DFT results

crystal, space group, system, functional, calculated bandgap [eV]
Pd5ZrCa4, #123, "(101) surface, 10.1 Å slab", GGA-PBEsol, 0.00